When the band of the bend of SiH bonded to three Si (4 modes per cell) at the reacting site after the step Cl* + H* → HCl(g) (at two bonded surface atoms (Si-Cl and Si-H)) on otherwise H-terminated Si(110) (1.3 nm² surface cell) is calculated with r2SCAN+rVV10 (remark: not checked against measurements; this method's intensities are noisy on Si and Ge, and weak ones by twofold or more; the product may have lower forms), the per-cell infrared absorption intensity for light polarized normal to the surface is 2.2 km/mol.
We ran DFT (PBEsol) on the band of the O-H stretch of OH bonded to Si (one mode per cell) at the reacting site after the step O-H* + (O)2HfCl2* → (O)3HfCl* + HCl (earlier: HfCl4 binds at O-H and loses Cl as HCl, then the grafted group loses Cl as HCl to another O-H) on a-SiO2 terminated by OH at an areal density of 4.1 nm⁻² (1.5 nm² surface cell) (remark: not checked against measurements; one small patch, and a learned potential made the glass; the product may have lower forms; rough, from few k-points) and found that its sum of the two in-plane components of the infrared intensity per cell is 46 km/mol.